| compound | case | method | remark | onset of the O K-edge absorption (where the cross-section reaches 0.25 Mb) [eV] | centroid of the O K-edge absorption (over 528 to 548 eV) [eV] | peak energy of the O K-edge absorption (1st of 3 peaks) [eV] | peak energy of the O K-edge absorption (2nd of 3 peaks) [eV] | peak energy of the O K-edge absorption (3rd of 3 peaks) [eV] |
|---|---|---|---|---|---|---|---|---|
| low-density a-InGaZnO4 (ρ = 4.75 g/cm³) | O atom (neighbours Zn at 2.00 Å (which has 4 O), In at 2.03 Å (6 O), In at 2.09 Å (5 O); 3.78 Å from the defect) at an O vacancy (charge 0; the missing O was bonded to 3 In; nearest metals In at 1.9 Å, In at 2.1 Å, In at 2.4 Å, Ga at 3.3 Å and Ga at 3.6 Å), broadened by 1 eV, energy scale aligned to the experimental peak of ZnO | r2SCAN with a full core hole | such values missed their lab check; a learned potential made the glass | 531.12 | 538.32 | 535.0 | 538.6 | 546.0 |